First-principles data

- silicon tetrabromide in I-42m: r²SCAN+D3(BJ) (remark: without LO-TO splitting) maximum zone-center phonon frequency (no LO-TO splitting) 470 cm-1
- barium digermanate in P-1: DFT (PBEsol) (remark: doubtful: two programs disagree under PBEsol) hole eff. mass (directional harmonic avg.) 2.500 m_e
- La4PAsBiSb in P2/m: DFT (PBEsol) (remark: without LO-TO splitting) maximum zone-center phonon frequency (no LO-TO splitting) 209 cm-1
- LaAuSbH in P3m1: PET-MAD-S 1.6 (machine-learned potential) average volume per atom 20.9 A^3/atom
- CaSn2Br6 (calcium tin bromide) in R-3m: hybrid DFT (HSE06) calculated smallest direct gap 2.942 eV
- TiPtSi (titanium platinum silicide) in F-43m, at 12 GPa: DFT (r2SCAN) length of lattice vector a 5.757 Å, volumetric mass density 9.435 g/cm³, average nearest-neighbor distance 2.493 Å, minimum first-shell coordination distance d_min of Si 2.493 Å, maximum first-shell Si–neighbour separation r_max 2.493 Å, volumetric strain -5.679 %
- Sr2MgAlIn2 in Cm, +0.75% uniaxial strain along [010]: DFT (r2SCAN) (remark: without LO-TO splitting) maximum zone-center phonon frequency (no LO-TO splitting) 236 cm-1
- Cs2Sb2STe2Se in P1, on the lattice of Rb2Sb2STe2Se: DFT (PBEsol) (remark: without LO-TO splitting) maximum zone-center phonon frequency (no LO-TO splitting) 339 cm-1
- Zn5Se2Te3 in R3m: DFT (PBEsol) (remark: doubtful) ε(0) 11.5
- intermetallic Hf2MoRu in P4/mmm: vdW-DF2 (remark: without LO-TO splitting) maximum zone-center phonon frequency (no LO-TO splitting) 196 cm-1
- β-divanadium hydride in C2/m: RPA@r²SCAN E_form -0.13 eV per atom
- intermetallic TiPtHg in P4/nmm: rMS-RPBEl calculated bandgap 0.00 eV
- Li2AuAs (lithium gold arsenide) in P6_3/mmc: PET-OMat-S (machine-learned potential) B0 50 GPa
- MgB2C2 in Pnnm: DFT (PBEsol) (remark: without LO-TO splitting) maximum zone-center phonon frequency (no LO-TO splitting) 1156 cm-1
- intermetallic Na2Pt in Fm-3m: DFT (PBEsol) (remark: without LO-TO splitting) maximum zone-center phonon frequency (no LO-TO splitting) 186 cm-1
- SnHg2Cd2S5 in Imm2: PET-OMAD-S (machine-learned potential) (remark: without LO-TO splitting) maximum zone-center phonon frequency (no LO-TO splitting) 271 cm-1
- WZrC2 (tungsten zirconium carbide) in R-3m: HISS+SOC near-Fermi-level density of states (DOS, window half-width ≈ 0.2 eV) 0.214 states/eV per atom, mean Fermi velocity ⟨vF⟩ 7.548 10⁵ m/s
- MgHg2ZnTe4 in R3m: DFT-LDA average volume per atom 31.7 A^3/atom
- Y6InBiC2 (yttrium indium bismuth carbide) in Fm-3m: DFT (PBEsol) average volume per atom 22.9 A^3/atom
- intermetallic SrLa in P-3m1: PET-OMAD-S (machine-learned potential) average volume per atom 41.8 A^3/atom
- intermetallic CoPt3 in C2/m: HSE12s (remark: without LO-TO splitting) maximum zone-center phonon frequency (no LO-TO splitting) 214 cm-1
- rock-salt magnesium selenide, uniaxially strained by -2% along [111]: DFT-LDA calculated bandgap 1.64 eV [measured: unstrained MgSe (zinc blende, F-43m): band gap = 4.05 eV (300 K)]
- intermetallic W2RuNi in P4/mmm: hybrid DFT (HSE06) B0 315 GPa
- Ba2Mg4Se5S in C2: rMS-RPBEl hole eff. mass (directional harmonic avg.) 0.459 m_e, energy relative to the composition-weighted average of BaMg2S3 and BaMg2Se3 in their Immm forms 0.846 meV atom⁻¹
- intermetallic MgZrFe4 in F-43m: hybrid DFT (HSE06) (remark: without LO-TO splitting) maximum zone-center phonon frequency (no LO-TO splitting) 323 cm-1
- intermetallic MgSc2Ga in P4/mmm: LAK E_form -0.35 eV per atom
- Li2RaGeSe4 in I-42m, ε_biax = -1.6% in the (001) plane: PET-MAD-S 1.6 (machine-learned potential) lowest ω_opt(Γ) (< 0 if imaginary) 49.39 cm-1
- Ca2Mg2Au4AlGa in C222, ε_biax = -4.5% in the (010) plane: rev-vdW-DF2 (remark: doubtful) near-Fermi-level density of states (DOS, window half-width ≈ 0.2 eV) 0.427 states/eV per atom
- Ta2Zr4C3 (tantalum zirconium carbide) in P3m1: DFT (PBEsol) (remark: without LO-TO splitting) maximum zone-center phonon frequency (no LO-TO splitting) 601 cm-1
- Al6P3As2Sb in P-4m2: PET-MAD-S 1.6 (machine-learned potential) shear modulus (VRH average) 40.12 GPa, E_Hill 100.9 GPa, elastic stiffness coefficient c11 127.8 GPa, elastic stiffness coefficient c12 28.08 GPa, elastic stiffness coefficient c13 51.62 GPa, elastic stiffness coefficient c33 106.0 GPa
- NaLiSe (sodium lithium selenide) in R-3m: hybrid DFT (HSE06) calculated bandgap 3.53 eV
- W3MoAl2C2 (tungsten molybdenum aluminum carbide) in P3m1, at the lattice parameters of Nb3MoAl2C2: DFT (PBEsol) (remark: doubtful) c-axis electron-phonon resistivity at 300 K 105.9 uOhm cm